Calculated properties

Ti3CAsN (#164) by DFT-r2SCAN -> electric field gradient (EFG) Vzz at nitrogen nuclei 0.03 ×10²¹ V/m²
trigonal Mn3B7O13F boracite by r²SCAN+U shifted to the HSE06 gap -> energy at which direct absorption first reaches 1 per micrometre 6.05 eV, calculated absorption edge offset above Eg 0.80 eV, energy at which direct absorption first reaches 10 per micrometre 7.39 eV, direct-transition absorption coefficient α(589 nm) 0.00 per μm, ideal solar cell efficiency for a 0.5 μm thick absorber with direct absorption only 0.0 %